Calculations on a neutral Be vacancy in KBe4As3 (P4/mmm) (32-atom cell) with r2SCAN yield a theoretical energy gap between occupied and unoccupied states of 0.000 eV.
With PBEsol, we obtain for neutral antisite Sn on the Si sublattice (Sn_{Si}) (next to 2 Ge and 2 Si) in orthorhombic ordered Si0.5Ge0.25Sn0.25 (I2_12_12_1) (32 atoms/cell) a theoretical energy gap between occupied and unoccupied states of 0.172 eV.
With HSE06, we obtain for substitutional Co on the Pt site (Co_{Pt}) in tetragonal Fr2PtH2 (francium platinum hydride) (I4/mmm) (on 1 of 5 sublattice sites) a theoretical energy gap between occupied and unoccupied states of 0.000 eV, a net spin magnetisation per cell of 1 μB and a largest local spin magnetic moment μ_spin of 1.416 μB.
With HSE06, we obtain for Ge substituting for Si in WMn2Si (P4/mmm) (1 in 8) a theoretical energy gap between occupied and unoccupied states of 0.000 eV and a largest local spin magnetic moment μ_spin of 0.000 μB.
Calculations on substitutional Sr on the La site (Sr_{La}) in cubic La3Cu3Sb4 (lanthanum copper antimonide) (I-43d) (on 1 of 12 sublattice sites) with N12 yield a theoretical energy gap between occupied and unoccupied states of 0.000 eV.
With HSE06, we obtain for a neutral vanadium-site vacancy (v_{V}) in monoclinic Al2V2O7 (aluminum vanadium oxide) (C2/c) (44 atoms/cell) a theoretical energy gap between occupied and unoccupied states of 0.962 eV, a net spin magnetisation per cell of 3 μB and a largest local spin magnetic moment μ_spin of 0.766 μB.
Calculations on substitutional Al on the In site (Al_{In}) (site 1 of 7) in monoclinic In7P2As3Sb2 (Cm) (on 1 of 21 sublattice sites) with PBEsol yield a theoretical energy gap between occupied and unoccupied states of 0.000 eV.
With r2SCAN, we obtain for a neutral Zn vacancy in ZnAl2SeTe3 (P1) (35-atom cell) a theoretical energy gap between occupied and unoccupied states of 0.066 eV.
With HSE06, we obtain for a neutral Bi-site vacancy (V_{Bi}) (site 2 of 3) in orthorhombic Ba5Bi3O (barium bismuth oxide) (Fmmm) (36 atoms/cell) (remark: doubtful: a missing or small moment may come from starting with too little spin, or none) a theoretical energy gap between occupied and unoccupied states of 0.000 eV.
Calculations on a neutral Mo vacancy (next to 3 Se and 3 Te) in Mo2SSe2Te (P-6m2) (36-atom cell) with LDA yield a theoretical energy gap between occupied and unoccupied states of 0.000 eV.
Calculations on substitutional Bi on the Cd site (Bi_{Cd}) in orthorhombic Cd2GeAs4 (Pnma) (on 1 of 8 sublattice sites) with rVV10 yield a theoretical energy gap between occupied and unoccupied states of 0.000 eV.
Calculations on a neutral Se-site vacancy (V_{Se}) (site 1 of 4) in monoclinic SnPt2S2Se4 (Cm) (36 atoms/cell) with HSEsol yield a theoretical energy gap between occupied and unoccupied states of 0.696 eV.